{"formula": "europium zinc arsenide Eu11Zn6As12", "sg": "C2/m, monoclinic", "xc": "r2SCAN+rVV10", "mean Bader charge (Eu) [e]": 1.33, "mean Bader charge (Zn) [e]": 0.31, "mean Bader charge (As) [e]": -1.38}
{"formula": "Cs3SnPSe7", "sg": "P-1, triclinic", "xc": "r2SCAN+rVV10", "mean Bader charge (Cs) [e]": 0.81, "mean Bader charge (Sn) [e]": 1.24, "mean Bader charge (P) [e]": 0.55, "mean Bader charge (Se) [e]": -0.60}